bare (100) face of TiN, reaction TiBr4 → TiBr3* + Br*, 1.16 nm² cell by r2SCAN+rVV10 -> Ti-Br distance at the transition state (a bond that the reaction breaks) 3.96 Å, lower bound on the transition state's imaginary frequency 37 cm-1, zero-point correction to the transition-state energy (relative to the separated reactants) 0.01 eV